First-principles data

crystal	space group	theory	remark	result
Rb₂SiSb₂	Ibam, No. 72	LDA	-	volume 36.5 Å³ per atom
SnIr	R-3m, No. 166	HSEsol	doubtful: it includes the strain energy of another functional's geometry	energy relative to the P63/mmc structure 316.5 meV/atom